DFT results

| crystal | space group | case | theory | result |
|---|---|---|---|---|
| ordered In0.75Al0.25As | P3m1 | - | r2SCAN | calculated lowest direct band-gap energy E_dir 0.550 eV |
| In3Al4P7 | R3m | - | PET-OMAD-S (machine-learned potential) | mean atomic volume 22.5 A^3/atom |
| Hf3In2Al | P4/mmm | - | r2SCAN | calculated density 10.74 g/cm3; mean NN distance 3.004 Å; a-axis length 3.074 Å; c lattice constant 12.96 Å; mean bond length between the Hf site and its 12 nearest neighbours 3.068 Å |
| GaAl2B2Sb5 | R3m | -1.5% uniaxial strain along [0001] | AM05 | mean atomic volume 24.3 A^3/atom |
| LaYInGa | P4mm | - | HSE06 | calculated electronic band gap 0.00 eV |
| Ti3Mo3SnGe | R3 | - | PET-MAD-S 1.6 (machine-learned potential) | single-crystal elastic constant C44 91.43 GPa; ν (Hill average) 0.265; vL (polycrystal) 5.795 km s⁻¹; shear sound speed (polycrystalline) 3.278 km s⁻¹; Debye temperature (elastic) 430.9 K |
| TaNiGa | F-43m | +2% biaxial strain in the (001) plane | PBEsol | lowest zone-center optical phonon frequency (negative if imaginary) 186.3 1/cm |
| BaGaN | P4/nmm | - | LDA | heat of formation -0.59 eV/atom |